DFT results

DFT (r2SCAN) gives Ti$_{3}$Ta$_{3}$N$_{7}$ (R3) a bulk modulus of 274 GPa.

r2SCAN+rVV10 gives CsZnBiSb (I4/mmm) an average volume per atom of 35.5 A^3/atom.

r2SCAN with the coupling to phonons predicts that ZrNbC$_{2}$ (R$\bar{3}$m) (spin-orbit: if heavy) has a linear specific heat coefficient γ$_{el}$ (r2SCAN, incl. any SOC correction) of 4.66 mJ/(mol K²).

r2SCAN+rVV10 gives BHSe (P63mc) (temperature: 300, grain: 20) a lattice contribution to the thermal conductivity at 300 K, maximized over direction (Boltzmann equation, r2SCAN functional) of 41.04 W/m·K, a κ$_{L}$ (avg., isotopically pure, 300 K, r2SCAN-BTE) of 34.25 W/m·K, a τ$_{4ph}$⁻¹/τ$_{tot}$⁻¹ for heat-carrying modes (r2SCAN-BTE, T = 300 K) of 10.5 %, a mean free path above which phonons carry half of the heat at 300 K (Boltzmann transport, r²SCAN) of 62.9 nm, a lattice thermal conductivity along the a axis at 300 K from the Boltzmann transport equation with r2SCAN of 41.04 W/m·K and a phonon thermal conductivity along b at 300 K from r²SCAN Boltzmann transport calculations of 41.04 W/m·K.

hybrid DFT (HSE06) predicts that HgZnSe2 (Pna21) has a calculated energy band gap of 1.03 eV.

r2SCAN+rVV10 gives Y$_{3}$SbTe$_{2}$ (Immm) a density ρ of 6.11 g cm⁻³, an energy relative to the most stable decomposition products of 5 meV per atom, an E$_{coh}$ of 5.01 eV atom⁻¹ and a density of states at the Fermi level of 0.47 per eV per atom.

DFT (r2SCAN) gives Fe$_{3}$NiPbSb$_{12}$ (R$\bar{3}$) a density ρ of 7.96 g cm⁻³, an energy relative to the most stable decomposition products of 61 meV per atom, an E$_{coh}$ of 3.04 eV atom⁻¹ and a density of states at the Fermi level of 0.36 per eV per atom.

Boltzmann equation in PET-MAD, on a structure that the potential relaxed and DFT didn't gives Lu2TeS2 (Immm) (temperature: 300) a κ$_{C}$/(κ$_{P}$ + κ$_{C}$) at 300 K (phonon BTE, ML potential) of 1.73 %, a Γ$_{4ph}$/Γ$_{total}$ of heat-carrying modes (300 K, BTE, ML potential) of 19.2 %, a phonon mean-free-path at a normalised accumulated thermal conductivity of 0.5 at 300 K (Peierls–Boltzmann equation, ML interatomic potential) of 17.4 nm, a lattice thermal conductivity κ$_{a}$ at 300 K (Boltzmann transport, ML potential) of 3.94 W/m·K, a κ$_{lat}$ along the b axis at 300 K from the phonon Boltzmann equation with a machine-learned potential of 5.67 W/m·K and a lattice thermal conductivity κ$_{L}$ in the c direction at 300 K from the phonon BTE with a machine learning interatomic potential of 2.08 W/m·K.